a-InGaZnO4 model prepared by cooling at 270 K/ps, melt-quench model no. 5, without defects
functional: HSE06 ΔSCF on r2SCAN geometries
remark: such values missed their lab check; a learned potential made the glass
offset of the average oxygen 1s minus indium 3d binding-energy difference from the crystalline In2O3 value: 0.03 eV
change in the mean core-level separation E_b(O 1s) − E_b(Ga 2p) compared with the β-Ga2O3 crystal: -0.35 eV
offset of the average oxygen 1s minus zinc 2p binding-energy difference from the crystalline ZnO value: -0.28 eV

amorphous In2O3, O atom (neighbours In at 2.08 Å (which has 5 O), In at 2.14 Å (6 O), In at 2.18 Å (6 O), In at 2.41 Å (6 O)), defect-free, quenched sample 1
functional: HSE06 ΔSCF on r2SCAN geometries
remark: not checked against measurements; a learned potential made the glass
core-electron binding energy shift ΔCEBE of O 1s from the O mean in the defect-free film: 0.79 eV

reaction [TaF(OH)4(H2O)] + HF ⇌ [TaF2(OH)3(H2O)] + H2O in aqueous solution
functional: PBE0-D3(BJ)/SMD//B3LYP-D4 with no outer waters
remark: not checked against measurements, and ωB97M-V/SMD's mean absolute error on binding constants is 8.1 log units
logarithm of the equilibrium constant (log_10 K) at 25 °C: 8.5

amorphous multicomponent oxide with In, Ga and Zn cations in a mole ratio of 2:3:1, In atom (neighbours O at 2.10, 2.15, 2.20, 2.21, 2.21 and 2.31 Å; nearest metal Ga at 2.88 Å; 4.53 Å from the defect) at an O vacancy (charge +1; the missing O was bonded to 2 In and 1 Ga; nearest metals Ga at 1.6 Å, In at 2.5 Å, In at 2.6 Å, Zn at 2.9 Å and Ga at 2.9 Å)
functional: LAK on r2SCAN geometries
remark: not checked against measurements; a learned potential made the glass; the isotropic part lacks core polarization; this form is never the stable one in HSE06
¹¹⁵In isotropic hyperfine coupling constant: 66.3 MHz
smallest-magnitude eigenvalue of the In-115 hyperfine matrix: 64.5 MHz
principal ¹¹⁵In hyperfine coupling constant of intermediate magnitude: 64.9 MHz
¹¹⁵In hyperfine interaction along the principal axis of strongest coupling: 69.7 MHz

aqueous cleavage of the Si-Si bond of SiH2-SiH2 in the ring SiH2(SiH2)4 (a cluster model of amorphous silicon) by F⁻, 3 additional explicit H₂O, etchant at 1 mol L⁻¹, associative reaction path
functional: r2SCAN-D4/SMD//B3LYP-D4
remark: this method missed its lab check
Gibbs free energy of the product complex relative to the separated reactants at 25 °C: -28.1 kJ/mol

the aqueous conversion of [Ga(C6H5O7)(H2O)3] (octahedral, singlet, ligand bound by 1 alcohol O and 2 carboxyl O, protonated at carboxyl O) to [Ga(C6H6O7)(OH)(H2O)] (trigonal bipyramidal, singlet, ligand bound by 1 alcohol OH and 2 carboxyl O, protonated at carboxyl O and coordinated alcohol O), balanced by liquid water; ligand, in any protonation state: citrate
functional: r2SCAN-D4/SMD//B3LYP-D4 with no outer waters
remark: not checked against measurements
standard Gibbs energy change at 25 °C: 27.2 kJ/mol

H-covered Si(111), reaction GeH4(g) + H* → GeH3* + H2(g) (exchange with a surface group; the molecule's Ge atom gives one of its own H atoms to the leaving group, and takes the surface's) at a surface Si atom, 1.15 nm² cell
functional: rev-vdW-DF2//r2SCAN+rVV10
remark: not checked against measurements; the saddle covers only part of the step
forward reaction barrier from the adsorbed state: 1.93 eV
ΔE_TS with reactants at infinite separation as reference: 1.79 eV
reverse activation energy from the adsorbed products: 2.19 eV
ΔE‡_overall, largest rise from any state to a subsequent one, desorption step included: 1.93 eV

pristine TiN(100) compared to amorphous Si3N4 bearing NH2 (4.3 nm⁻²) and NH (4.3 nm⁻²), initial uptake of tricarbonyl(trimethylenemethane)ruthenium after the inhibitor methanethiol (100 Pa; a layer with a one-molecule gap in each cell wherever it stays), precursor partial pressure 10 Pa
functional: transition-state theory on r2SCAN+rVV10 (no better than guessing on published processes)
remark: this method missed its lab check on sticking probabilities; first steps on ideal surfaces, not a film's selectivity; one patch of a glass that a learned potential made; the limits are for a further step that takes 1 s or no time; the slab has a lower form; this approach missed its lab check on selectivity; uptake on TiN(100) is rough
lower limit of the base-10 logarithm of the rate of uptake on TiN(100) relative to that on Si3N4 at 150 °C: -14.6
lower limit of the base-10 logarithm of the rate of uptake on TiN(100) relative to that on Si3N4 at 250 °C: -12.2
lower limit of the base-10 logarithm of the rate of uptake on TiN(100) relative to that on Si3N4 at 350 °C: -10.5
upper end of the estimated range of log10 of the TiN(100)-to-Si3N4 uptake rate ratio at 150 °C: -10.6
upper end of the estimated range of log10 of the TiN(100)-to-Si3N4 uptake rate ratio at 250 °C: -7.2
upper end of the estimated range of log10 of the TiN(100)-to-Si3N4 uptake rate ratio at 350 °C: -6.4

Ti in P63/mmc, (01-16) surface, unreconstructed, vicinal to (0001)
functional: RPBE on rescaled PBEsol geometries
remark: not checked against measurements
specific surface energy: 1.9 J/m2
measured: Ti (phase not stated): mean surface energy = 1.7 J/m² (high temperature, printed temperature unit doubtful)

clean Ru(0001), ordered monolayer of the carboxylic acid C13H10O2 (R-COOH → RCOO* + ½ H2, R = biphenyl-4-yl), surface density 4.54 molecules per nm², 2 in each cell
functional: r2SCAN+rVV10 on rev-vdW-DF2 geometries
remark: not checked against measurements
SAM formation energy per molecule vs the unfunctionalized surface and gas-phase precursor (negative if exothermic): -2.21 eV
work function of the bare surface: 5.16 eV

single Rh adatom on Rh(111) with 25% of the surface-layer atoms replaced by Pt
functional: RPBE
remark: the same calculation in r2SCAN+rVV10 missed its lab check on metal adatoms; functionals disagree on its spin; the added element's arrangement is assumed
adatom adsorption energy E_ads (gas-phase atom as zero, negative if bound): -3.562 eV

initially bare Mo(100), after adsorbing 20.2 F per nm², 0.79 nm² cell
functional: r2SCAN+rVV10
remark: a rebuilt layer, which a real surface needn't reach; r2SCAN+rVV10's magnetism here may be an artefact; this method missed its lab check on level shifts
work function Φ: 6.43 eV
modification-induced work function change, ΔΦ: 2.28 eV

S_O at the 180° domain wall parallel to (21-30) in hexagonal wurtzite ZnO, IDB* inversion domain boundary, kinks every 2½ unit cells, wall step by motion of these kinks, defect charge 0, 1 defect per 89 Å² of wall
functional: r2SCAN on r2SCAN+rVV10 geometries
remark: not checked against measurements
activation energy for the domain wall to step through the defect (easier direction): 0.389 eV
energy barrier for the domain wall to step through the defect in the harder direction: 0.393 eV
ΔE_barrier for the DW to pass the defect, overall, easier direction: 0.524 eV
overall DW propagation barrier across the defect site (harder direction): 0.540 eV
ΔE‡ for motion of the undefected domain wall, same area of wall: 0.486 eV

cobalt monosilicide (CoSi) in #198, interstitial O diffusion
functional: RPBE on rescaled r2SCAN geometries
remark: not checked against measurements
migration barrier for 3D diffusion without ZPE correction: 0.88 eV
activation energy for three-dimensional migration including r2SCAN zero-point energy: 0.85 eV

β-Si3N4 in P63/m, Ti on Si's site, charge -2, spin 1, about Cs symmetry, nucleus: Si with 4 N at 1.63 to 1.76 Å, 3.0 Å from the atom with the most spin, mean of 2 alike
functional: r2SCAN on HSE06 geometries
spin density integrated over the atom's Voronoi cell: 0.017 electrons

dissociation of SiO(OH)2⁺ into SiO(OH) and OH⁺ in the gas phase
functional: ωB97M-V//ωB97X-D3(BJ)
remark: not checked against measurements
dissociation energy at 0 K: 8.03 eV

CH3N* → CH2N* + H* on Al/Ir-terminated IrAl(110)
functional: optB88-vdW//rev-vdW-DF2
remark: not checked against measurements
reaction energy relative to isolated adsorbed species, without coadsorbate interactions: -0.17 eV

aqueous reaction of HCl with B(OH)2-OSi(OH)3 (a model cluster for borosilicate glass) that breaks the B–O bond, associative reaction path, 1 M etchant as a preformed complex, 3 added explicit waters
functional: PBE0-D3(BJ)/SMD//B3LYP-D4
remark: this method missed its lab check; the change with temperature is unreliable
common logarithm of the transition-state theory (TST) rate per bond per second with 1 molar pre-associated etchant at 80 °C: -2.7

3C-SiC in F-43m, Ca on Si's site, charge -1, 1 unpaired electron
functional: r²SCAN
nearest-neighbor Ca–C distance: 2.22 Å
radial force constant of the shortest Ca–C pair: 8.4 eV/Å²
distance from Ca to each of its 2nd to 4th closest C neighbours: 2.23 Å
bond-stretching force constant between calcium and each of its 2nd to 4th closest carbon atoms: 9.3 eV/Å²

isolated slab with 6 metal-atom layers built from bulk P42/nmc ZrO2 in the (101) orientation, indexed on a 3.6 × 3.6 × 5.2 Å cell, bare, doped with 1 Si for Zr per 45 Å² cell, dopants in the middle layers
functional: LDA on r2SCAN+rVV10 geometries
remark: not checked against measurements
solution energy with α-cristobalite consumed and monoclinic ZrO2 released: 0.726 eV per Si
absolute value of the change in the vacuum potential jump on dopant incorporation: 0.08 eV

[Fe(C2H2O2S)(H2O)4]⁺ cation in water, octahedral, sextet, ligand bound by 1 carboxyl O and 1 thiol S; ligand, in any protonation state: thioglycolate
functional: B3LYP-D4/C-PCM with no outer waters
remark: a ligand is largely a radical, so the oxidation state is only formal
O-H bond distance (most positive H): 0.972 Å
zero-point energy: 368.6 kJ/mol
CN(Fe): 6

amorphous In-Ga-Zn oxide (In:Ga:Zn = 5:1:3), O atom (bonded to 1 In and 2 Zn; to 2 In and 2 Zn without the defect; 3.23 Å from the defect) at interstitial H (charge -1; as a hydroxyl; nearest metals Zn at 2.7 Å, In at 2.8 Å, In at 2.8 Å, In at 2.8 Å and Zn at 2.9 Å)
functional: r²SCAN
remark: not checked against measurements; a learned potential made the glass; it may ionize in a larger cell; metals trap two of the electrons, and in HSE06 such forms are almost never as stable as charge +1; includes a lasting rearrangement of the glass; without the cell's charged background, about 0.2 eV higher per unit of positive charge; with the core hole its sign may differ
initial-state ΔBE(O 1s) vs. the O mean in the defect-free film: -0.19 eV
change in the atom's initial-state O 1s binding energy on introducing the defect: 0.42 eV

Gd,Ta-codoped polar orthorhombic Hf0.5Zr0.5O2 (Pca2₁) with 3.12% Gd and 3.12% Ta on the cation sites, fully relaxed, single Hf15Zr15GdTaO64 SQS
functional: r2SCAN+rVV10
remark: not checked against measurements
lattice parameter a: 5.257 Å
b lattice parameter: 5.047 Å
cell parameter c: 5.071 Å

organosilicate glass (SiCOH) with two methyl groups to three Si (modelled as Si27C18O45H54), one NO molecule, at one cell's lowest site, centred 2.6 Å from the nearest atom of the undisturbed glass, closest contact O to H 2.54 Å, at rest
functional: r2SCAN+rVV10
remark: the glass is a bond-switching model; the search can miss sites where the gas takes an electron or reacts
harmonic vibrational frequency of the guest's highest mode with the glass atoms frozen: 1980 cm-1
ω_harm of the guest (2nd highest mode, fixed host): 130 cm-1
3rd highest harmonic vibrational wavenumber of the guest in the rigid glass: 110 cm-1
4th highest guest harmonic frequency in the frozen-host approximation: 90 cm-1
5th highest guest harmonic frequency in the frozen-host approximation: 70 cm-1
6th highest guest harmonic frequency in the frozen-host approximation: 60 cm-1

gaseous BH(OH), name: hydrido(hydroxo)boron
functional: ωB97M-V//ωB97X-D3(BJ)
B 2p character of the excess-electron orbital in the relaxed anion: 53 %
B 2s character of the excess-electron orbital in the relaxed anion: 26 %
O 2p character of the excess-electron orbital in the relaxed anion: 6 %
excess-electron orbital weight outside the occupied free-atom shells (relaxed anion): 12 %
RMS radius of the excess-electron orbital in the relaxed anion: 1.9 Å

gas-phase dissociative electron attachment e⁻ + SnMe3(CH2Ph) → SnMe2(CH2Ph)⁻ + CH3
functional: r2SCAN-D4//ωB97X-D3(BJ)
remark: not checked against measurements
thermochemical threshold E_th(0 K): 0.79 eV

initially bare Ag(100), after adsorbing 18.1 Cl per nm², 1.33 nm² cell
functional: r2SCAN+rVV10
remark: a rebuilt layer, which a real surface needn't reach
mean net Bader charge before modification, lifted surface Ag atoms bonded to 4 added Cl atoms: -0.02 e
mean net Bader charge after modification, lifted surface Ag atoms bonded to 4 added Cl atoms: 0.58 e
bond length d_avg before modification (unbroken backbonds to Ag neighbors, lifted surface Ag coordinated to 4 added Cl): 2.883 Å
bond length d_avg after modification (unbroken backbonds to Ag neighbors, lifted surface Ag coordinated to 4 added Cl): 3.034 Å

non-crystalline HfAl2O5, reaction Hf-O + HF → Hf-F + H-O of one molecule with one Hf-O bond, average of 3 typical bonds
functional: r2SCAN+rVV10
remark: this method missed its lab check on reaction energies; a learned potential made the glass; the search is unsure in glasses with a metal; many such bonds gave no path
product-state energy with the free molecule plus empty glass as the zero of energy (negative = more stable): -0.38 eV

first intermediate in the aqueous cleavage of the Si-N bond of Si(CH3)(OH)2-NHSiH3 (a cluster model of SiCN) by HF with H3O⁺, 3 further explicit waters, etchant at 1 mol/L, its parts already together, associative path; at this point: adduct
functional: B3LYP-D4/C-PCM
distance between the central Si and the leaving N: 2.030 Å
Si–F distance to the incoming group: 1.736 Å
angle between the newly formed bond and the leaving-group bond: 173 degrees

α-aluminium oxide in #167, C_O–C_O center, charge +2, C1 symmetry, local vibrational mode: the only one, mainly a stretch of C-C
functional: r²SCAN
remark: its lab check passed, but had no case like this
¹²C→¹³C isotope shift of the harmonic frequency with both defect C atoms substituted: -73.1 cm-1

amorphous MoO3 with 4.1 × 10¹⁴ OH/cm² (model of Mo native oxide), reaction O-[C6H11]* + MoO2Cl2 → O-MoO2Cl* + [C6H11]Cl at a full inhibitor layer of 3-hexyne (bound by hexyne + H* → C6H11*; 2.7 per nm²), less one molecule per cell,, surface cell area 1.46 nm², p = 10 Pa
functional: transition-state theory on r2SCAN+rVV10
remark: not checked against measurements; an unconfirmed saddle; one patch of a glass that a learned potential made; with estimated vibrations
log10 of the first-order pre-exponential factor for reaction of the adsorbed species in s⁻¹ at 400 °C: 13.2
base-10 logarithm of the unimolecular rate constant from the adsorbed state in s⁻¹ at 400 °C: -2.3

gallium zinc oxide (amorphous, 2 Ga per 1 Zn), Ga atom (neighbours O at 1.91, 1.92, 2.11 and 2.17 Å; H at 1.54 Å; nearest metal Ga at 2.83 Å; 1.54 Å from the defect) at an O vacancy holding one H (charge -1; as H on metal; the missing O was bonded to 3 Ga; nearest metals Ga at 1.4 Å, Ga at 1.6 Å, Ga at 2.2 Å, Ga at 3.4 Å and Zn at 3.4 Å)
functional: LAK ΔSCF on r2SCAN geometries
remark: not checked against measurements; a learned potential made the glass; metals trap two of the electrons, and in HSE06 such forms are almost never as stable as charge +1; without the cell's charged background, about 0.2 eV higher per unit of positive charge
core-electron binding energy shift ΔCEBE of Ga 2p from the Ga mean in the defect-free film: 0.08 eV